B2NP in P-4m2, -1% uniaxial strain along [001]
functional: DFT-r2SCAN
theoretical smallest direct gap: 0.664 eV